Simulation summary

We ran revTPSS on tetragonal Ag3Al (I4/mmm) (remark: doubtful: it includes the strain energy of another functional's geometry) and found that its energy of formation is -0.08 eV/atom.